Calculated properties

DFT-HSE06 predicts that zinc on the indium site (Zn_In) in InGaZnO₄ (space group P2/m) (Ga and Zn ordered in rows, charge +1, spin 1, on the In site with 6 O at a mean 2.19 Å, about Cs symmetry, nucleus: Zn with 4 O at 1.95 to 2.06 Å, 2.06 Å from the atom with the most spin, mean of 2 alike) (remark: the isotropic part lacks core polarization) has a ⁶⁷Zn isotropic hyperfine interaction A_iso of -18.1 MHz and a Zn-67 anisotropic HFCC A_dip (A∥ = A_iso + 2A_dip) of 2.65 MHz.
DD-PBE0 on HSE06 geometries gives a vacancy of Zn next to interstitial H in wurtzite ZnO (space group P63mc) (charge 0, spin 1/2, about C1 symmetry, nucleus: Zn with 4 O at 1.93 to 2.01 Å, 2.01 Å from the atom with the most spin) (remark: the isotropic part lacks core polarization) a ⁶⁷Zn isotropic hyperfine interaction A_iso of -18.6 MHz and a Zn-67 anisotropic HFCC A_dip (A∥ = A_iso + 2A_dip) of 2.43 MHz.
PBEsol on HSE06 geometries predicts that iron at an interstitial site next to zinc on a lattice site (Feᵢ–Zn_Si) in diamond cubic Si (charge -1, spin 3/2, about C3v symmetry, nucleus: Zn with 4 Si at 2.29 to 2.42 Å and 1 Fe at 2.46 Å, part of the defect, 2.46 Å from the atom with the most spin) (remark: the isotropic part lacks core polarization) has a ⁶⁷Zn isotropic hyperfine interaction A_iso of 0.51 MHz and a Zn-67 anisotropic HFCC A_dip (A∥ = A_iso + 2A_dip) of -0.57 MHz.
PBEsol on HSE06 geometries predicts that a zinc dopant on a gallium site (Zn_Ga) in β-Ga₂O₃ (charge +1, spin 1, on the Ga site with 4 O at a mean 1.84 Å, about Cs symmetry, nucleus: Zn with 4 O at 1.85 to 2.01 Å, part of the defect, 2.01 Å from the atom with the most spin) (remark: the isotropic part lacks core polarization) has a ⁶⁷Zn isotropic hyperfine interaction A_iso of -10.3 MHz and a Zn-67 anisotropic HFCC A_dip (A∥ = A_iso + 2A_dip) of 1.52 MHz.